Calculated properties

crystal & symmetry & system & theory & remark & result \\
\hline
RuCuAl4 & P4/mmm & neutral Cu-on-Ru antisite, 24-atom cell, from the pure elements & PET-MAD-S 1.6 (machine-learned potential) & - & ΔE$_f$ 1.69 eV \\
vacancy-ordered double perovskite Cs$_2$PtBr$_6$ (110) & Fm-3m & 7.5 Å thick film & r2SCAN+D3(BJ)-ATM & - & valence band maximum below the vacuum level 6.66 eV \\
CoIr2Si6 & Immm & - & PET-OMat-S (machine-learned potential) & - & Debye temperature (elastic) 325.2 K \\
hexagonal Pb$_6$SiO$_8$ & P6$_3$mc & neutral copper interstitial defect, supercell of 30 atoms & PBEsol & - & maximum change in position of a host atom 0.535 Å \\
PtAsBr & P3m1 & - & PET-MAD-S 1.6 (machine-learned potential) & doubtful: it includes the strain energy of another functional's geometry & formation enthalpy -0.42 eV atom⁻¹ \\
monoclinic Al$_4$P$_2$SbAs & Pm & - & PBEsol & - & average volume per atom 23.1 Å^3/atom \\
trigonal Mg$_2$Cd$_2$Se$_3$Te (11-20) & P3m1 & 11.0 Å thick film & RPBE & doubtful: it includes the strain energy of another functional's geometry & γ$_{surf}$ 0.23 J m⁻² \\
hexagonal SnWTe$_4$ & P-6m2 & bismuth incorporated on the tin sublattice, 1 out of 4 & MACE-MPA-0 (machine-learned potential) & doubtful: it includes the strain energy of another functional's geometry & energy of substitution 0.06 eV \\